Simulation summary

crystal  symmetry  case  theory  remark  principal component of A(¹⁷O) with the smallest absolute value [MHz]  ¹⁷O A-tensor eigenvalue of intermediate magnitude [MHz]  largest-magnitude principal value of the ¹⁷O hyperfine tensor [MHz]  core-polarization contribution to the ¹⁷O isotropic hyperfine coupling constant [MHz]
monoclinic HfO2  P2_1/c, #14  pair made of a Ca-on-Hf substitution and a Nb-on-Hf substitution, charge 0, spin 1/2, about C1 symmetry, nucleus: O with 3 Hf at 2.04 to 2.16 Å, 2.61 Å from the atom with the most spin  HSE  this charge is never the stable one  -0.21  -0.73  -46.3  12.9
rutile SnO2  P4_2/mnm, #136  Mn-on-Sn substitution, charge 0, spin 3/2, about D2h symmetry, nucleus: O with 1 Mn at 1.96 Å and 2 Sn at 2.09 Å, 1.96 Å from the atom with the most spin, mean of 2 alike  HSE  -  0.82  -2.77  8.21  -1.16
alpha-quartz SiO2  -  pair made of an As-on-Si substitution and a Ga-on-Si substitution, charge +1, spin 1/2, about C1 symmetry, nucleus: O with 1 Si at 1.70 Å and 1 Ga at 1.94 Å, with the most spin  HSE  HSE06, which gave the structure, may spread the hole too far  77.3  78.9  -305  107
theta-Al2O3  C2/m  F on O's site next to Ga on Al's site, charge 0, spin 1/2, on the Al site with 4 O at a mean 1.77 Å and the O site with 3 Al at a mean 1.83 Å, about Cs symmetry, nucleus: O with 3 Al at 1.76 to 1.88 Å, 3.19 Å from the atom with the most spin, mean of 2 alike  HSE  this charge is never the stable one  -19.1  -19.3  -25.6  1.20
tetragonal GeO2  -  vanadium-on-Ge substitution, charge -1, spin 1, about D2h symmetry, nucleus: O with 3 Ge at 1.87 to 1.92 Å, 3.94 Å from the atom with the most spin, mean of 8 alike  HSE  -  -0.28  -0.33  -0.85  0.03
zircon-type HfSiO4  -  La-on-Hf substitution, charge 0, spin 1/2, about C1 symmetry, nucleus: O with 1 Si at 1.66 Å and 2 Hf at 2.18 to 2.29 Å, 2.25 Å from the atom with the most spin  HSE  the defect's images may have set the spin's place  1.56  2.94  -165  47.1